Task: estimate the PBEsol on r2SCAN+rVV10 geometries result for a slab model of the monoclinic Hf0.5Zr0.5O2 (-111) surface (P21/c, free-standing, 6 cation layers) (layered Hf/Zr ordering, 2 adsorbed H2O per face, 44 Å² surface cell) (remark: not checked against measurements; sensitive to the arrangement of H).
Answer: magnitude of the difference between its faces' vacuum levels 0.04 eV

Q: What does PBEsol on r2SCAN+rVV10 geometries give for a 10-cation-layer free-standing slab of F-43m zinc blende GaN bounded by (110) faces (4.5 × 4.5 × 4.5 Å cell setting, 2×2 lateral supercell, uptake of 6 H2O per 57 Å² of each surface) (remark: not checked against measurements; some molecules are loosely bound and turn easily; sensitive to the arrangement of H)?
A: The magnitude of the difference between its faces' vacuum levels is 0.01 eV.

Task: estimate the LDA on r2SCAN+rVV10 geometries result for an unsupported AlN(110) film (NaCl structure, Fm-3m, 10 cation layers) (2 by 2 cell, each surface having taken up 5 H2O for every 46 Å²) (remark: not checked against measurements; some molecules are loosely bound and turn easily; sensitive to the arrangement of H).
Answer: magnitude of the difference between its faces' vacuum levels 0.00 eV

Task: estimate the r2SCAN+rVV10 result for an isolated slab with 6 metal-atom layers built from bulk P42/nmc ZrO2 in the (101) orientation (top and bottom surfaces each with 2 H2O added per 45 Å², Miller indices of the 3.6 × 3.6 × 5.2 Å cell) (remark: not checked against measurements; sensitive to the arrangement of H).
Answer: magnitude of the difference between its faces' vacuum levels 0.00 eV and change in ionisation energy from the bare film (from the bulk band edge, mean of both faces) -0.59 eV

Q: What does PBEsol on r2SCAN+rVV10 geometries give for a free-standing (110) film of 4 cation layers cut from rutile (P42/mnm) SnO2 (2×1 cell, with 2 NH3 taken up on each face per 43 Å² cell) (remark: not checked against measurements; sensitive to the arrangement of H)?
A: The magnitude of the difference between its faces' vacuum levels is 0.00 eV.

Q: What does r2SCAN on r2SCAN+rVV10 geometries give for an unsupported 10-cation-layer slab model of the (10-10) surface of α-Ga2O3 (corundum, R-3c) (top and bottom surfaces each with 3 HF added per 67 Å², Miller indices of the 5.0 × 5.0 × 13.4 Å cell) (remark: not checked against measurements; sensitive to the arrangement of H)?
A: The magnitude of the difference between its faces' vacuum levels is 0.00 eV.

Q: What does LDA on r2SCAN+rVV10 geometries give for a freestanding Al2O3 thin film with (-201) surfaces and 6 cation layers derived from the bulk θ structure (C2/m) (11.8 × 2.9 × 5.6 Å cell setting, 2×1 lateral supercell, uptake of 4 H2O per 41 Å² of each surface) (remark: not checked against measurements; some molecules are loosely bound and turn easily; sensitive to the arrangement of H)?
A: The magnitude of the difference between its faces' vacuum levels is 0.00 eV.